Relaxed structures from a DFT study of interstitial Ag at the Cd core of the Frank partial of interstitial type in CdTe (F-43m)

They can include metastable forms and reference structures, such as a clean host or a free molecule. Learned potentials proposed many of the starting structures, and made any amorphous part.

Carriers that the clean core traps (312 Cd and 312 Te atoms, charge -2, net moment 2 μB), relaxed in r2SCAN:
624
Lattice="24.1519 -24.6526 0.0031 23.9229 24.6526 -0.1369 0 0 18.5481" pbc="T T T"
Cd 41.647 2.272 -0.107
Te 33.539 3.316 -0.064
Cd 28.021 4.232 -0.051
Cd 35.853 5.041 -0.061
Te 19.876 7.148 -0.054
Te 28.047 7.09 -0.085
Cd 22.588 8.013 -0.065
Cd 30.721 8.106 -0.108
Te 22.681 10.869 -0.089
Cd 25.37 11.796 -0.103
Cd 17.393 12.183 -0.07
Te 27.933 -15.612 -0.028
Cd 30.636 -14.775 -0.026
Te 14.693 -12.547 -0.002
Te 30.628 -11.947 -0.03
Te 22.635 -11.825 -0.03
Cd 17.252 -11.26 -0.017
Cd 33.399 -11.34 -0.041
Cd 25.307 -10.849 -0.032
Te 33.351 -8.481 -0.034
Te 17.356 -8.417 -0.019
Cd 12.063 -8.172 0.018
Te 25.336 -8.007 -0.033
Cd 36.131 -7.949 -0.018
Cd 19.928 -7.159 -0.029
Cd 28.041 -7.109 -0.031
Te 12.221 -5.359 0.021
Cd 6.774 -5.092 0.012
Te 36.077 -5.065 0.022
Te 19.956 -4.301 -0.028
Te 28.095 -4.256 -0.028
Cd 30.835 -3.426 -0.021
Cd 22.626 -3.299 -0.031
Te 6.713 -2.28 0.006
Cd 4.062 -1.377 -0.006
Te 30.851 -0.538 0.009
Te 22.606 -0.443 -0.036
Cd 17.043 0.346 -0.034
Cd 33.578 0.351 -0.013
Cd 25.322 0.463 -0.025
Te 3.933 1.44 -0.007
Te 16.997 3.341 -0.001
Te 25.302 3.317 -0.047
Cd 19.709 4.26 -0.035
Te 11.841 8.515 0.029
Cd 14.672 8.744 -0.048
Te 14.62 11.638 -0.039
Cd 11.854 5.708 0.211
Cd 37.732 1.98 1.089
Cd 40.494 -1.375 2.01
Te 43.116 -2.338 2.113
Cd 13.628 -1.015 2.074
Te 8.083 1.574 2.11
Cd 45.488 2.394 2.132
Cd 24.127 23.23 2.148
Te 40.237 -5.8 2.183
Cd 42.99 -5.145 2.168
Te 16.012 -4.7 2.243
Cd 8.044 -1.216 2.238
Te 40.345 1.409 2.208
Cd 5.395 2.41 2.214
Cd 32.129 4.278 2.249
Te 37.396 4.515 2.239
Cd 39.961 5.758 2.152
Te 23.974 7.081 2.249
Te 32.104 7.179 2.211
Cd 26.671 8.019 2.235
Cd 34.562 8.674 2.158
Te 26.736 10.87 2.213
Te 18.635 11.074 2.246
Te 34.691 11.516 2.179
Cd 21.36 11.861 2.228
Cd 29.4 11.895 2.197
Te 21.407 14.702 2.201
Te 29.462 14.747 2.184
Cd 24.096 15.603 2.192
Cd 16.08 16.034 2.218
Cd 32.05 15.962 2.178
Te 24.101 18.436 2.167
Cd 26.755 19.421 2.171
Te 24.193 -23.254 2.277
Te 21.392 -19.442 2.292
Cd 24.021 -18.422 2.288
Te 16.015 -16.079 2.308
Te 31.929 -15.745 2.286
Te 23.967 -15.594 2.29
Cd 18.611 -14.91 2.294
Cd 26.632 -14.636 2.286
Te 34.681 -12.325 2.305
Te 18.657 -12.077 2.296
Cd 13.297 -11.779 2.321
Te 26.634 -11.802 2.288
Cd 21.267 -10.926 2.289
Cd 29.342 -10.941 2.29
Te 37.423 -9.039 2.295
Te 13.442 -8.947 2.345
Te 21.307 -8.079 2.287
Te 29.358 -8.099 2.289
Cd 15.948 -7.549 2.278
Cd 32.111 -7.365 2.286
Cd 23.976 -7.077 2.287
Te 8.231 -5.866 2.301
Cd 10.814 -4.597 2.339
Te 32.132 -4.492 2.298
Te 24.019 -4.228 2.282
Cd 18.549 -3.382 2.291
Cd 26.724 -3.313 2.291
Te 2.836 -2.399 2.319
Te 18.498 -0.504 2.292
Te 26.739 -0.458 2.292
Cd 29.463 0.437 2.323
Cd 21.189 0.484 2.28
Te 21.155 3.344 2.282
Te 29.431 3.302 2.27
Te 12.827 4.077 2.261
Cd 23.885 4.227 2.274
Cd 15.597 4.557 2.266
Te 5.065 5.224 2.276
Cd 7.737 6.088 2.271
Te 15.819 7.497 2.278
Cd 18.561 8.204 2.261
Cd 10.549 9.497 2.349
Cd 13.341 12.738 2.28
Cd 34.915 -3.827 2.358
Te 34.878 -0.885 2.35
Te 10.855 -1.768 2.457
Cd 37.061 0.023 3.989
Te 39.042 -2.046 4.335
Cd 44.389 -1.417 4.443
Cd 25.499 -22.235 4.548
Cd 38.907 -4.834 4.501
Te 3.985 1.447 4.491
Te 44.286 1.392 4.463
Te 41.39 5.07 4.48
Cd 11.859 5.483 4.5
Te 35.963 7.905 4.477
Cd 30.722 8.107 4.53
Cd 38.495 9.259 4.492
Te 22.685 10.87 4.543
Te 30.767 10.978 4.517
Cd 25.374 11.801 4.528
Cd 33.301 12.32 4.5
Te 25.43 14.645 4.507
Te 17.369 15.007 4.537
Cd 28.092 15.645 4.499
Cd 20.113 15.706 4.518
Te 20.128 18.529 4.487
Te 28.103 18.482 4.479
Cd 22.812 19.418 4.489
Te 22.863 22.247 4.466
Te 25.305 -19.408 4.599
Cd 20.08 -18.526 4.617
Cd 27.952 -18.44 4.596
Te 20.009 -15.713 4.616
Te 27.93 -15.615 4.6
Cd 30.632 -14.78 4.596
Cd 22.641 -14.655 4.61
Te 14.703 -12.556 4.632
Te 30.628 -11.95 4.607
Te 22.633 -11.822 4.61
Cd 33.393 -11.317 4.632
Cd 17.253 -11.248 4.607
Cd 25.306 -10.849 4.608
Te 9.508 -9.497 4.639
Te 33.35 -8.466 4.613
Te 17.347 -8.404 4.592
Te 25.336 -8.006 4.607
Cd 36.134 -7.946 4.619
Cd 19.928 -7.171 4.606
Cd 28.041 -7.108 4.609
Cd 6.797 -5.071 4.592
Te 19.966 -4.313 4.593
Te 28.094 -4.256 4.612
Cd 14.683 -3.903 4.618
Cd 30.835 -3.428 4.615
Cd 22.633 -3.3 4.598
Te 6.828 -2.249 4.579
Cd 4.157 -1.368 4.606
Te 30.847 -0.539 4.648
Te 22.618 -0.446 4.591
Cd 17.072 0.43 4.611
Cd 33.572 0.353 4.629
Cd 25.331 0.464 4.607
Cd 41.634 2.271 4.561
Cd 9.024 2.376 4.649
Te 25.306 3.317 4.593
Te 33.539 3.318 4.572
Te 16.965 3.376 4.591
Cd 28.025 4.233 4.588
Cd 19.7 4.261 4.595
Cd 35.85 5.052 4.577
Te 9.014 5.187 4.596
Te 19.875 7.148 4.577
Te 28.048 7.09 4.555
Cd 22.588 8.013 4.562
Te 11.832 8.358 4.598
Cd 14.643 8.724 4.605
Te 14.598 11.615 4.597
Cd 17.373 12.166 4.56
Cd 12.042 -8.14 4.657
Te 12.156 -5.318 4.714
Te 36.08 -5.062 4.662
Te 14.566 -1.057 4.66
Cd 11.477 -1.029 5.084
Te 11.726 1.777 5.217
Cd 37.714 1.99 5.662
Cd 40.482 -1.377 6.653
Te 40.227 -5.807 6.819
Cd 42.978 -5.151 6.807
Te 43.102 -2.343 6.758
Cd 45.568 2.385 6.76
Cd 39.949 5.76 6.79
Te 32.104 7.179 6.848
Cd 34.562 8.673 6.799
Te 34.692 11.515 6.817
Cd 29.39 11.882 6.835
Te 21.424 14.725 6.836
Te 29.44 14.731 6.823
Cd 24.116 15.616 6.826
Cd 32.021 15.945 6.817
Te 24.129 18.448 6.801
Cd 26.788 19.433 6.8
Cd 24.157 23.247 6.765
Te 24.285 -23.233 6.9
Te 21.402 -19.453 6.928
Te 29.217 -19.392 6.922
Cd 24.025 -18.426 6.917
Te 16.01 -16.077 6.949
Te 31.921 -15.728 6.922
Te 23.973 -15.598 6.924
Cd 18.603 -14.899 6.929
Cd 26.641 -14.644 6.923
Te 34.685 -12.401 6.925
Te 18.647 -12.065 6.93
Cd 13.299 -11.785 6.947
Te 26.634 -11.808 6.925
Cd 21.261 -10.924 6.929
Cd 29.34 -10.943 6.925
Te 37.414 -9.05 6.932
Te 21.302 -8.077 6.927
Te 29.362 -8.099 6.926
Cd 15.97 -7.605 6.93
Cd 32.111 -7.348 6.93
Cd 23.971 -7.074 6.924
Te 8.135 -5.891 6.945
Te 16.087 -4.761 6.91
Te 32.14 -4.478 6.936
Te 24.011 -4.225 6.923
Cd 18.59 -3.37 6.91
Cd 26.718 -3.313 6.929
Te 2.872 -2.384 6.913
Te 18.533 -0.499 6.907
Te 26.732 -0.458 6.933
Cd 21.212 0.486 6.906
Te 7.631 1.413 6.862
Te 40.299 1.404 6.852
Cd 5.042 2.45 6.894
Te 21.149 3.346 6.913
Te 29.431 3.301 6.908
Cd 23.878 4.23 6.907
Cd 32.129 4.277 6.887
Te 37.391 4.503 6.871
Cd 7.76 6.115 6.918
Te 23.963 7.083 6.886
Te 15.898 7.564 6.915
Cd 26.663 8.015 6.871
Cd 18.627 8.268 6.898
Cd 10.567 9.387 6.92
Te 26.725 10.865 6.85
Te 18.665 11.125 6.881
Cd 21.391 11.888 6.862
Cd 13.332 12.728 6.92
Cd 16.072 16.025 6.854
Te 13.444 -8.955 6.962
Cd 10.672 -4.588 7.026
Cd 34.924 -3.809 6.995
Cd 8.077 -1.376 6.961
Te 34.905 -0.865 6.984
Cd 29.457 0.435 6.962
Cd 15.811 4.579 6.96
Te 13.008 4.829 7.04
Te 10.729 -1.865 7.573
Te 11.908 1.862 7.976
Cd 37.068 0.037 8.667
Te 14.563 -0.957 8.819
Cd 9.273 2.424 8.887
Te 39.037 -2.051 8.98
Cd 38.904 -4.84 9.142
Cd 44.409 -1.417 9.07
Te 44.297 1.392 9.068
Te 41.393 5.072 9.109
Te 35.966 7.899 9.114
Cd 38.492 9.267 9.132
Cd 33.3 12.322 9.135
Te 25.421 14.64 9.149
Cd 28.082 15.636 9.144
Te 20.136 18.536 9.12
Te 28.08 18.47 9.131
Cd 22.821 19.425 9.114
Te 22.887 22.253 9.083
Te 25.297 -19.399 9.243
Cd 20.083 -18.524 9.245
Cd 27.946 -18.436 9.244
Te 20.009 -15.712 9.245
Te 27.933 -15.612 9.246
Cd 30.636 -14.775 9.249
Cd 22.642 -14.66 9.242
Te 30.628 -11.947 9.244
Te 22.635 -11.825 9.244
Cd 33.399 -11.34 9.233
Cd 25.307 -10.849 9.242
Te 33.35 -8.481 9.24
Te 25.336 -8.007 9.241
Cd 19.928 -7.159 9.246
Cd 28.041 -7.109 9.243
Te 19.956 -4.301 9.246
Te 28.095 -4.256 9.246
Cd 14.675 -3.784 9.162
Cd 22.626 -3.299 9.244
Te 22.606 -0.443 9.238
Cd 17.043 0.346 9.24
Cd 25.322 0.463 9.25
Cd 41.646 2.274 9.169
Te 25.302 3.317 9.227
Te 33.539 3.316 9.21
Cd 28.021 4.232 9.223
Cd 19.709 4.26 9.239
Cd 35.853 5.042 9.214
Te 9.051 5.207 9.229
Te 19.876 7.148 9.22
Te 28.047 7.09 9.189
Cd 22.588 8.013 9.209
Cd 30.72 8.106 9.166
Cd 14.672 8.744 9.227
Te 22.681 10.869 9.185
Te 30.767 10.978 9.153
Te 14.62 11.638 9.235
Cd 25.37 11.796 9.171
Cd 17.393 12.183 9.204
Te 17.379 15.021 9.175
Cd 20.124 15.715 9.155
Cd 25.459 -22.224 9.264
Te 14.693 -12.547 9.272
Cd 17.252 -11.26 9.257
Te 9.512 -9.498 9.267
Te 17.356 -8.417 9.255
Cd 12.063 -8.172 9.292
Cd 36.131 -7.949 9.256
Te 12.221 -5.359 9.296
Cd 6.774 -5.092 9.287
Te 36.077 -5.065 9.296
Cd 30.836 -3.426 9.254
Te 6.713 -2.279 9.281
Cd 4.062 -1.377 9.268
Te 30.851 -0.538 9.283
Cd 33.578 0.352 9.26
Te 3.933 1.44 9.267
Te 16.997 3.341 9.273
Te 11.841 8.515 9.303
Cd 11.854 5.708 9.486
Cd 37.731 1.981 10.361
Cd 40.496 -1.374 11.282
Cd 13.628 -1.014 11.348
Cd 42.99 -5.145 11.442
Te 43.117 -2.338 11.387
Te 8.084 1.575 11.384
Cd 45.487 2.394 11.406
Cd 39.961 5.756 11.426
Cd 34.562 8.675 11.431
Te 24.101 18.436 11.441
Cd 26.755 19.421 11.445
Cd 24.127 23.23 11.422
Te 40.237 -5.8 11.457
Te 16.012 -4.7 11.517
Cd 8.044 -1.215 11.512
Te 40.343 1.41 11.483
Cd 5.396 2.41 11.488
Te 29.431 3.302 11.544
Te 12.827 4.077 11.535
Cd 23.885 4.228 11.548
Cd 32.128 4.278 11.523
Te 37.396 4.516 11.513
Cd 15.597 4.557 11.541
Te 5.065 5.224 11.55
Cd 7.737 6.088 11.546
Te 23.974 7.082 11.523
Te 32.104 7.179 11.485
Cd 26.671 8.019 11.509
Cd 18.561 8.204 11.535
Te 26.736 10.87 11.487
Te 18.635 11.074 11.52
Te 34.691 11.517 11.453
Cd 21.36 11.861 11.502
Cd 29.4 11.895 11.471
Te 21.407 14.702 11.476
Te 29.462 14.747 11.458
Cd 24.096 15.603 11.466
Cd 16.08 16.034 11.492
Cd 32.05 15.962 11.452
Te 24.192 -23.254 11.551
Te 21.392 -19.443 11.567
Cd 24.021 -18.422 11.562
Te 16.015 -16.08 11.582
Te 31.93 -15.744 11.56
Te 23.967 -15.594 11.564
Cd 18.611 -14.91 11.568
Cd 26.632 -14.636 11.56
Te 34.681 -12.324 11.579
Te 18.657 -12.077 11.57
Cd 13.298 -11.778 11.595
Te 26.634 -11.802 11.562
Cd 21.267 -10.926 11.563
Cd 29.342 -10.941 11.564
Te 37.423 -9.039 11.569
Te 13.442 -8.947 11.619
Te 21.307 -8.079 11.561
Te 29.359 -8.099 11.563
Cd 15.948 -7.549 11.552
Cd 32.111 -7.365 11.56
Cd 23.976 -7.077 11.561
Te 8.231 -5.866 11.575
Cd 10.814 -4.597 11.613
Te 32.133 -4.492 11.572
Te 24.019 -4.228 11.557
Cd 34.916 -3.825 11.632
Cd 18.55 -3.382 11.565
Cd 26.725 -3.313 11.565
Te 2.836 -2.399 11.593
Te 34.879 -0.884 11.623
Te 18.498 -0.504 11.566
Te 26.74 -0.458 11.566
Cd 29.464 0.437 11.597
Cd 21.189 0.484 11.554
Te 21.155 3.344 11.556
Te 15.819 7.497 11.553
Cd 10.549 9.498 11.623
Cd 13.341 12.738 11.554
Te 10.855 -1.768 11.731
Cd 37.067 0.02 13.261
Te 39.046 -2.047 13.609
Cd 44.389 -1.416 13.718
Te 44.285 1.392 13.738
Te 22.863 22.247 13.741
Cd 25.499 -22.235 13.822
Cd 38.906 -4.836 13.775
Te 3.985 1.447 13.765
Cd 41.633 2.271 13.837
Te 33.539 3.318 13.846
Te 41.39 5.07 13.754
Cd 11.859 5.485 13.774
Te 28.048 7.09 13.829
Te 35.963 7.907 13.75
Cd 22.589 8.013 13.836
Cd 30.722 8.107 13.804
Cd 38.496 9.259 13.766
Te 22.685 10.87 13.817
Te 30.767 10.978 13.791
Cd 25.374 11.801 13.803
Cd 17.373 12.166 13.833
Cd 33.301 12.32 13.774
Te 25.43 14.645 13.781
Te 17.369 15.007 13.811
Cd 28.092 15.645 13.773
Cd 20.113 15.707 13.792
Te 20.127 18.529 13.761
Te 28.103 18.482 13.753
Cd 22.812 19.418 13.763
Te 25.305 -19.408 13.873
Cd 20.08 -18.526 13.891
Cd 27.953 -18.44 13.87
Te 20.009 -15.714 13.89
Te 27.93 -15.615 13.874
Cd 30.632 -14.78 13.87
Cd 22.641 -14.655 13.884
Te 14.703 -12.556 13.905
Te 30.628 -11.95 13.881
Te 22.633 -11.822 13.884
Cd 33.393 -11.317 13.907
Cd 17.253 -11.248 13.88
Cd 25.306 -10.849 13.882
Te 9.508 -9.497 13.913
Te 33.35 -8.466 13.887
Te 17.347 -8.404 13.866
Cd 12.042 -8.14 13.931
Te 25.336 -8.006 13.881
Cd 36.134 -7.946 13.893
Cd 19.928 -7.171 13.88
Cd 28.042 -7.108 13.883
Cd 6.797 -5.071 13.867
Te 36.079 -5.061 13.936
Te 19.966 -4.313 13.867
Te 28.094 -4.255 13.886
Cd 14.683 -3.903 13.892
Cd 30.836 -3.428 13.889
Cd 22.633 -3.3 13.872
Te 6.828 -2.249 13.853
Cd 4.156 -1.368 13.88
Te 14.566 -1.057 13.934
Te 30.848 -0.539 13.922
Te 22.618 -0.446 13.865
Cd 17.072 0.43 13.885
Cd 33.575 0.353 13.902
Cd 25.332 0.464 13.881
Cd 9.025 2.376 13.924
Te 25.306 3.317 13.867
Te 16.965 3.377 13.865
Cd 28.025 4.233 13.862
Cd 19.7 4.261 13.869
Cd 35.848 5.054 13.851
Te 9.015 5.187 13.87
Te 19.875 7.148 13.851
Te 11.832 8.359 13.872
Cd 14.643 8.725 13.88
Te 14.599 11.615 13.871
Te 12.156 -5.318 13.988
Cd 11.477 -1.029 14.359
Te 11.727 1.777 14.495
Cd 37.709 1.991 14.932
Cd 40.483 -1.376 15.928
Te 43.102 -2.342 16.032
Cd 45.568 2.385 16.034
Cd 24.157 23.247 16.039
Te 40.227 -5.807 16.093
Cd 42.978 -5.15 16.081
Te 7.631 1.413 16.136
Te 40.295 1.405 16.127
Te 37.391 4.504 16.144
Cd 39.95 5.76 16.065
Te 32.104 7.179 16.122
Cd 26.663 8.015 16.146
Cd 34.562 8.673 16.074
Te 26.726 10.865 16.124
Te 34.692 11.515 16.091
Cd 21.392 11.888 16.136
Cd 29.39 11.882 16.109
Te 21.424 14.725 16.11
Te 29.439 14.731 16.097
Cd 24.116 15.617 16.1
Cd 32.021 15.944 16.091
Cd 16.072 16.024 16.128
Te 24.129 18.448 16.075
Cd 26.788 19.433 16.074
Te 24.285 -23.233 16.173
Te 21.402 -19.453 16.202
Te 29.217 -19.392 16.196
Cd 24.025 -18.426 16.191
Te 16.01 -16.077 16.223
Te 31.921 -15.728 16.196
Te 23.973 -15.598 16.198
Cd 18.603 -14.898 16.203
Cd 26.641 -14.644 16.197
Te 34.685 -12.401 16.199
Te 18.647 -12.065 16.204
Cd 13.3 -11.785 16.221
Te 26.634 -11.808 16.199
Cd 21.261 -10.924 16.203
Cd 29.34 -10.942 16.199
Te 37.414 -9.05 16.205
Te 13.444 -8.955 16.236
Te 21.302 -8.076 16.201
Te 29.362 -8.099 16.2
Cd 15.97 -7.605 16.204
Cd 32.112 -7.348 16.205
Cd 23.971 -7.074 16.198
Te 8.135 -5.892 16.219
Te 16.088 -4.761 16.184
Te 32.14 -4.478 16.21
Te 24.011 -4.224 16.197
Cd 18.59 -3.37 16.184
Cd 26.718 -3.313 16.203
Te 2.872 -2.384 16.187
Cd 8.077 -1.376 16.235
Te 18.533 -0.499 16.181
Te 26.733 -0.458 16.207
Cd 29.458 0.435 16.235
Cd 21.212 0.486 16.18
Cd 5.042 2.45 16.168
Te 21.149 3.346 16.187
Te 29.431 3.301 16.182
Cd 23.878 4.23 16.181
Cd 32.13 4.277 16.161
Cd 15.81 4.579 16.234
Cd 7.76 6.115 16.192
Te 23.963 7.083 16.16
Te 15.899 7.565 16.189
Cd 18.628 8.269 16.172
Cd 10.567 9.388 16.194
Te 18.665 11.126 16.155
Cd 13.332 12.729 16.194
Cd 10.672 -4.589 16.299
Cd 34.925 -3.808 16.27
Te 34.906 -0.864 16.258
Te 13.008 4.831 16.312
Te 10.729 -1.866 16.847
Te 11.907 1.86 17.254
Cd 37.068 0.036 17.944
Te 14.563 -0.957 18.093
Cd 9.273 2.424 18.161
Te 39.038 -2.052 18.254
Cd 44.409 -1.418 18.345
Te 44.298 1.391 18.342
Cd 38.905 -4.84 18.416
Cd 14.675 -3.784 18.435
Te 41.393 5.071 18.383
Te 35.966 7.899 18.388
Cd 38.492 9.267 18.406
Te 30.767 10.978 18.427
Cd 33.3 12.322 18.41
Te 25.421 14.64 18.423
Te 17.379 15.021 18.449
Cd 28.082 15.636 18.418
Cd 20.124 15.715 18.429
Te 20.136 18.536 18.394
Te 28.08 18.47 18.405
Cd 22.821 19.425 18.388
Te 22.888 22.253 18.357
Cd 25.459 -22.224 18.537
Te 25.297 -19.399 18.517
Cd 20.082 -18.524 18.519
Cd 27.946 -18.436 18.518
Te 20.009 -15.712 18.519
Cd 22.642 -14.66 18.516
Te 9.512 -9.498 18.541
Te 9.051 5.207 18.503
